Calculated properties

rock salt PrBi / r2SCAN+rVV10, with independent particles / film k at 365 nm 2.25 / Re(ñ) of the film at 365 nm 2.91
Ca3V2O7 [Cmc21, orthorhombic] / r2SCAN+U with the gap of HSE06, with independent particles / film k at 365 nm 0.13 / Re(ñ) of the film at 365 nm 2.20
Cr2Ta2O11 [R-3m, rhombohedral] / r2SCAN with the gap of HSE06, with independent particles / film k at 365 nm 0.07 / Re(ñ) of the film at 365 nm 2.72
alpha-VTeO4 [P21/c, monoclinic] / r2SCAN+U+rVV10 with the gap of HSE06, with independent particles / film k at 365 nm 0.01 / Re(ñ) of the film at 365 nm 2.37